Calculated properties

In experiments on unstrained BN (hexagonal, P63/mmc), the band gap is 6.4 eV (approximate). We ran rev-vdW-DF2 on h-BN ((0001) in-plane biaxial strain of -4.5%) and found that its theoretical band gap is 3.87 eV.